Simulation summary

In experiments on CdSe (P63mc), the formation enthalpy is -32.6 kcal/mol (300 K). We ran HSE on CdSe in No. 12 (spin-restricted) and found that its E_f is -0.61 eV per atom.